## Fr$_{2}$SnI$_{4}$, thin film exposing the (100) face, thickness ≈ 9 Å, indices referred to the ordered cell, Cl substituted for the outermost I
r2SCAN meta-GGA results
valence band maximum below the vacuum level: 4.5 eV

## rhombohedral In$_{5}$NP$_{3}$As (11$\bar{2}$0) surface in R3m, 8.1-Å-thick slab
WC results
computed band gap E$_{g}$: 0.9 eV

## tetragonal V$_{8}$N (100) surface in P4$_{2}$/mnm, 17.2-Å-thick slab
HSE06 hybrid DFT results
WF: 4.8 eV

## YHBrI in P63mc, sheet, 4 layers
DFT-LDA results
remark: doubtful
valence band maximum below the vacuum level: 5.6 eV

## IrB in P-6m2, (11-20) surface, 10.6 Å film
SOGGA results
γ$_{surf}$: 2.7 J/m²

## monoclinic B$_{4}$P$_{2}$AsSb in Cm, Ge on the As site, 1-in-4 replacement
revTPSS results
remark: doubtful: it includes the strain energy of another functional's geometry
substitution energy: 0.8 eV

## orthorhombic In$_{3}$Ga$_{2}$AlAs$_{6}$ in Pmm2, Zn on the Ga site, 1-in-4 replacement
HSE06 hybrid DFT results
remark: doubtful
substitution energy: 1.0 eV

## IrPdNi2Si2 in P4mm, tetragonal, Ge replacing Si (next to 1 Ir, 4 Ni and 4 Pd), 1/8 substitution
r2SCAN meta-GGA results
density of states within about 0.4 eV of the Fermi energy: 0.388 states/eV per atom